Q: What does PBEsol on HSE06 geometries give for the S(N)–Ga(Al) complex in 2H-AlN (charge 0, spin 1/2, about Cs symmetry, nucleus: Al with 4 N at 1.86 to 1.91 Å, 3.31 Å from the atom with the most spin)?
A: The ²⁷Al quadrupolar coupling constant is -2.69 MHz and the local spin population from Voronoi analysis is 0.013 electrons.